Calculated properties

With hybrid DFT (HSE06), we obtain for a near-interfacial V_Si center in a Si3N4-on-Si(001) stack (Δz = 3.8 Å into Si from interface 1, site with coordination 4 (all Si)) (remark: one site in one model) an integrated spin density in charge state +1 of 1 Bohr magnetons, a d_min(Si–Si) across the vacancy, q = +1 of 2.78 Å and a largest Hirshfeld atomic magnetic moment, on Si, in charge state +1 of 0.44 Bohr magnetons. With r²SCAN+rVV10, we obtain for the band of the Hf-O stretch of O bonded to Hf and Si (mixed with the skeletal bend at Si bonded to two C, N and O; one mode per cell) at the reacting site after the step O-H* + SiMe2(NMe2)2 → O-SiMe2(NMe2)* + HNMe2 on hydroxylated monoclinic HfO2(-111) with terminal and bridging OH densities of 2.3 and 2.3 nm⁻² respectively (slab model with a cell area of 1.3 nm²) (remark: the product may have lower forms) a bond length averaged over the stretching bonds of 2.043 Å and a Cartesian harmonic force constant k coupling the two atoms along their bond of 10.2 eV/Å². Calculations on the recoil ejection of HCl from the surface of reconstructed amorphous SiO2 with free OH, plus 2.8 HCl per nm² (E_recoil = 0.7143 eV applied to HCl as a whole along the outward surface normal, no covalent bond to the surface, Cl 1.35 Å below the topmost atom, 1.45 nm² surface cell, 0 K, one trajectory) with r²SCAN molecular dynamics (remark: a learned potential made the glass) yield a largest slab-atom displacement at the moment the ejected HCl comes clear of 0.21 Å. Calculations on the reaction SiH3Cl(g) → SiH2Cl* + H* (dissociative adsorption) at two top atoms that face each other across a trough (bare Si and bare Si) on otherwise H-covered Si(110) (1.25 nm² cell) with rev-vdW-DF2//r²SCAN+rVV10 (remark: not checked against measurements) yield an adsorption energy before reaction (negative if bound) of -0.25 eV and an E(product) − E(separated reactants) of -2.41 eV. With HISS, we obtain for a vacancy of Ge next to interstitial O in zinc-blende SiGe (F-43m) (an ordered alloy, net spin 0 μB at charge 0 and 1 μB at charge -1, in a metastable form at charge -1) (remark: from an extrapolated curve; such barriers missed their lab check, and real ones can be far lower) a classical electron trapping barrier from configuration-coordinate potential energy curves, defect charge 0 before capture of 0.20 eV. With PBE0-D3(BJ)/SMD//B3LYP-D4 with no outer waters, we obtain for the aqueous conversion of [Y(C6H4O2)2(H2O)4]⁻ (square antiprismatic, singlet, ligand bound by 4 phenolic O) to [Y(C6H4O2)2(H2O)3]⁻ (pentagonal bipyramidal, singlet, ligand bound by 4 phenolic O) (balanced by liquid water; ligand, in any protonation state: catecholate) (remark: not checked against measurements) a ΔG°(25 °C) of -12.4 kJ/mol. Calculations on an ordinary Si-O bond near the interface of Si4O5N2 with Si(001) (1.4 Å into the amorphous Si4O5N2 from interface 1, total charge 0, reaction: among the atoms of Si-O + H2O, a step that breaks O-H and forms Si-O and O-H) with DFT (r2SCAN) (remark: one path at one site in one model; a more direct path may be much lower; only H's modes are counted; not checked against measurements) yield a ZPE(TS) − ZPE(initial state), H isotope of -0.121 eV, a zero-point energy correction to the forward activation energy, with deuterium of -0.085 eV, a ΔZPE of the reverse barrier with hydrogen of -0.114 eV, a zero-point contribution to the barrier of the back reaction with deuterium of -0.081 eV, a ΔZPE of reaction for H of -0.006 eV and a zero-point vibrational energy (ZPVE) correction to the energy of reaction, deuterium case of -0.005 eV. With DFT (r2SCAN), we obtain for Ag at the Σ3 (110) twist grain boundary in bcc Mo (substituting for Mo, 1.19 solute atoms per nm²) a minimum Ag-Mo distance of 2.71 Å, a Q_Bader of solute Ag of -0.63 e and a segregation-induced normal expansion of the grain boundary, relative to the undecorated boundary of 0.00 Å. With harmonic transition-state theory on RPBE//rev-vdW-DF2, we obtain for loss of the cyclic CH2CH2CHCHCH2CHCHCH ligand from adsorbed Rh(cyclo-CH2CH2CHCHCH2CHCHCH) to the Rh(100) surface, leaving Rh* (remark: DFT didn't follow the whole path) a log10 of the forward rate constant in s⁻¹ at 200 °C of -1.1, a log10 of the forward rate constant in s⁻¹ at 300 °C of 1.2, a log10 of the forward rate constant in s⁻¹ at 400 °C of 2.8 and a log10(k_rev/s⁻¹) at 300 °C, per site at unit coverages of 1.1. Calculations on the (110) surface plane of aluminum phosphide (AlP) (F-43m) (bulk cleaved between atomic layers separated by 1.94 Å, 19.4 Å slab with Al and P in each outermost layer, after relaxation in the 1×1 in-plane cell) with DFT (r2SCAN) (remark: on a k-mesh that may miss the band edges) yield a calculated slab Eg (incl. surface states) of 1.57 eV. With r²SCAN on HSE06 geometries, we obtain for Mg on Zr's site next to N on O's site in monoclinic ZrO2 (P21/c) (charge 0, spin 1/2, on the O site with 3 Zr at a mean 2.09 Å, about C1 symmetry, nucleus: O with 3 Zr at 2.03 to 2.14 Å, 2.67 Å from the atom with the most spin) (remark: in a test radical the isotropic part was over 25% off the all-electron value) a ¹⁷O isotropic hyperfine coupling constant of -14.3 MHz and an A_dip(¹⁷O) (A∥ = A_iso + 2A_dip) of -6.34 MHz. With r²SCAN+rVV10 on rev-vdW-DF2 geometries, we obtain for an ordered monolayer of the phosphonic acid C12H27O3P (R-PO(OH)2 → RPO3H* + ½ H2, R = dodecyl) on clean Pd(111) (3.81 molecules per square nanometre, with 1 in the computational cell) (remark: this kind of calculation missed its lab check; r2SCAN+rVV10's magnetism here may be an artefact; such changes were mostly too negative) a work function change upon coating of -1.09 eV. With LDA on r²SCAN+rVV10 geometries, we obtain for an isolated slab with 6 metal-atom layers built from bulk ferroelectric Pca21 Hf0.5Zr0.5O2 in the (001) orientation (polar axis c, Hf and Zr in alternate planes, with 2 × (O added as a peroxide) on each face per 26 Å² cell, faces named by its polarization as cut) (remark: not checked against measurements; the film left that phase as it relaxed, and what it became depends on the search) a vacuum-level shift on going from the negatively to the positively polarised face of 0.02 eV. Calculations on an Y substitutional on Sn (Y_Sn) in rutile tin dioxide (charge +1, spin 1, about C2v symmetry, nucleus: Sn with 6 O at 2.00 to 2.16 Å, 2.16 Å from the atom with the most spin, mean of 2 alike) with DD-PBE0 on HSE06 geometries yield a local spin population from Voronoi analysis of -0.006 electrons. Calculations on SiIOCH(CH3)2* → CH3CH(CH3)O* + SiI* on the Si-terminated C49-TiSi2(021) surface (a < c < b) with optB88-vdW//rev-vdW-DF2 (remark: not checked against measurements) yield a reaction energy E_rxn, non-interacting separate adsorbates of -0.62 eV. With hybrid DFT (HSE06), we obtain for Ca on Y's site next to Zr on Y's site in cubic Y2O3 (Ia-3) (charge -1, spin 1/2, on the Y site with 6 O at a mean 2.28 Å and the Y site with 6 O at a mean 2.28 Å, about C1 symmetry, nucleus: Y with 6 O at 2.24 to 2.37 Å, 3.81 Å from the atom with the most spin) (remark: hardly checked against measurements for such a metal; the orbital term is left out, and may be large; the isotropic part lacks core polarization) an isotropic part of the ⁸⁹Y hyperfine tensor of -12.1 MHz and an anisotropic ⁸⁹Y hyperfine parameter b (A∥ = a + 2b) of -2.31 MHz.